Calculated properties

formula  system  functional  remark  ¹¹⁵In NQCC (C_Q) [MHz]  asymmetry η_Q of the quadrupole coupling tensor
a-InZnO (In:Zn = 5:1)  In atom (bonded to 5 O at 2.07 to 2.24 Å), no defects, quench #6  r2SCAN  such values missed their lab check, which had only other elements; a learned potential made the glass  322  0.66